Calculated properties

crystal; theory; remark; r(Ni···P) of the scissile bond in the transition structure [angstrom]; net Bader charge of the adsorbate at the transition state [e]; ZPE correction to E_a,fwd [eV]
Ni(PF3)3* dissociation to Ni(PF3)2* + PF3* on NiSi2(111)-Si; rev-vdW-DF2; the saddle has no imaginary mode on a rigid slab; 2.72; -0.28; -0.02